Calculated properties

With r2SCAN+U and HSE06, we obtain for MnP2O6 (space group C2/c) a highest polar longitudinal frequency of 1360 cm-1. With r2SCAN, we obtain for Lu2(CN2)3 (space group R32) a highest polar longitudinal frequency of 2267 cm-1. With r2SCAN, we obtain for Cs2CrO4 (space group Pnma, orthorhombic) a highest polar longitudinal frequency of 961 cm-1. With r2SCAN, we obtain for Co2Si-type Sr2Ge a highest polar longitudinal frequency of 170 cm-1. With r2SCAN+U and HSE06, we obtain for NiCr2GeO6 (space group R3, rhombohedral) a highest polar longitudinal frequency of 733 cm-1. Calculations on Au7P10I (space group P-31m, trigonal) with r2SCAN yield a highest polar longitudinal frequency of 502 cm-1. Calculations on MgGa2Se4 (space group I-4) with r2SCAN and r2SCAN+rVV10 yield a highest polar longitudinal frequency of 313 cm-1. With r2SCAN and r2SCAN+rVV10, we obtain for ScPSe2S2 (space group P-1, triclinic) a highest polar longitudinal frequency of 555 cm-1.